DFT results

Compound	Space group	Case	experiment	Theory	Remark	Result
Ti2MnIr2NiAl2	P-4m2	Pt_Ni defect, 1 in 4	-	vdW-DF-cx	-	average DOS within approximately ±0.4 eV of the Fermi level 0.434 states/eV per atom
InAl2C	C2/m	-	-	vdW-DF2	-	average DOS within approximately ±0.4 eV of the Fermi level 0.137 states/eV per atom
MnCr2TeO8	Cmmm	neutral O vacancy (next to 2 Cr and 1 Te), 24-atom cell	-	r2SCAN+rVV10	not the ground state	average DOS within approximately ±0.4 eV of the Fermi level 0.162 states/eV per atom; total spin moment per cell 18 Bohr magnetons; maximum local spin moment 2.791 Bohr magnetons
Cu4SiGe	Imma	-	-	hybrid DFT (HSE06)	-	average DOS within approximately ±0.4 eV of the Fermi level 0.251 states/eV per atom
Ba2Ag4Bi3Sb	P-4m2	neutral Vac_Ba defect, 30-atom cell	-	hybrid DFT (HSE06)	-	average DOS within approximately ±0.4 eV of the Fermi level 0.358 states/eV per atom
ordered Si1.5Ge0.5C	P-4m2	neutral F_i defect, 48-atom cell	-	vdW-DF2	-	average DOS within approximately ±0.4 eV of the Fermi level 0.161 states/eV per atom
MgPd9Cu2	P4/mmm	neutral Vac_Pd defect (site 4 of 4), 48-atom cell	-	optPBE-vdW	-	average DOS within approximately ±0.4 eV of the Fermi level 0.900 states/eV per atom
ScRhAu2	P4/mmm	Zr_Sc defect, 1 in 8	-	DFT (r2SCAN)	-	average DOS within approximately ±0.4 eV of the Fermi level 0.229 states/eV per atom
Mg2ScTiRh2Pt2	P-42m	-	-	SCAN	-	average DOS within approximately ±0.4 eV of the Fermi level 0.477 states/eV per atom
U3Bi4	I-43d	-	ordered moment = 2.31 μB (Th3P4 type, for U, U5-6 sites, net moment along [001])	MS0	-	average DOS within approximately ±0.4 eV of the Fermi level 1.290 states/eV per atom; spin polarization P close to the Fermi level 62.42 %; maximum local spin moment 2.278 Bohr magnetons
V4MnAl	P4/mmm	Nb_V defect (next to 4 Al, 1 Mn and 9 V), 1 in 16	-	r2SCAN+SOC	-	average DOS within approximately ±0.4 eV of the Fermi level 1.002 states/eV per atom
CrCuAl2	P4/mmm	-	-	r2SCAN+rVV10	-	average DOS within approximately ±0.4 eV of the Fermi level 0.454 states/eV per atom; spin polarization P close to the Fermi level 14.68 %; maximum local spin moment 2.619 Bohr magnetons